First-principles data

According to rev-vdW-DF2, SiH$_2$Cl on Ni/Si-terminated NiSi(111) with 7.8 preadsorbed Ni atoms/nm² (lateral cell area: 1.16 nm²) (remark: an adsorbed state may be short-lived) has a d$_{min}$(Si–Ni), adsorbate Si to surface Ni of 2.26 angstrom, a d$_{min}$(H–Ni), adsorbate H to surface Ni of 1.60 angstrom, a d$_{min}$(Cl–Ni), adsorbate Cl to surface Ni of 2.35 angstrom, a maximum Si–H bond distance in the adsorbate of 1.73 angstrom and a Si-Cl bond length of the adsorbed species of 2.25 angstrom.
At the rev-vdW-DF2 level, Si$_2$H$_6$* on PF$_3$-precovered Ni-terminated δ-Ni$_2$Si(100) (cell axes ordered b < a < c, 2.9 PF$_3$ per nm²) (lateral cell area: 1.05 nm²) (remark: the layer rearranges into a higher form than its reference, and a lower one may exist; it may split as it lands) shows a d$_{min}$(Si–Ni), adsorbate Si to surface Ni of 2.29 angstrom, a d$_{min}$(H–Ni), adsorbate H to surface Ni of 1.56 angstrom, a maximum Si–H bond distance in the adsorbate of 1.76 angstrom and a Si–Si bond length in the adsorbate of 2.36 angstrom.